DFT results

r2SCAN+rVV10 gives the etch step (*O)3Si(OH) + HF(g) → (*O)2SiF(OH) + *OH (HF breaking the Si-O back bond, with a neighbouring group of the surface as the proton's relay) on amorphous SiO2 with 4.1 OH per nm² (at a site where one Si atom starts bonded to O at 1.60, O at 1.63, O at 1.64, O at 1.64 Å, 1.45 nm² cell) (remark: one patch of a glass that a learned potential made; one site of one small amorphous model; the saddle covers only a later part of the step; the surface is metastable, as it has a lower form) a zero-point correction to the activation barrier (from the adsorbed state) of -0.05 eV and a zero-point correction to the transition-state energy (relative to the separated reactants) of 0.03 eV. r2SCAN+rVV10 predicts that the etch step (*Si)SiH3 + *Si-H → *Si-*Si + SiH4(g), where the two that stay were already bonded before the step (SiH4 leaving, with a neighbour's H; once the site has reacted with 2 H2) on silicon (100)-(2×1) with a single hydrogen on each dimer atom (1.18 nm² cell) has a zero-point correction to the activation barrier of -0.05 eV and a zero-point correction to the reaction energy (to the separated products) of -0.07 eV.